Computed values

[DFT-r2SCAN] amorphous form of InGaZnO₄, In atom (bonded to 5 O; 3.40 Å from the defect) at an O vacancy (charge 0; the missing O was bonded to 1 In, 1 Ga and 1 Zn; nearest metals Ga at 1.7 Å, Zn at 1.8 Å, In at 2.4 Å, Zn at 3.2 Å and In at 3.4 Å) (remark: not checked against measurements; a learned potential made the glass; with the core hole its sign may differ): initial-state contribution to the In 1s binding energy shift from the average over In atoms in the defect-free film = 0.00 eV, initial-state indium 1s core-electron binding energy minus that of the same atom without the defect = 0.10 eV